a C dangling bond (backed by three Si) with P in place of the C near the interface of SiO2 on the polar faces of 4H-SiC, 1.0 Å into the 4H-SiC from interface 2, the C face, (000-1), of 4H-SiC against SiO2 / HISS (remark: one site in one model; not checked against measurements) / passivation reaction energy (negative if exothermic) exchanging atoms with black P and graphite (Fermi level at mid-gap of 4H-SiC) -1.05 eV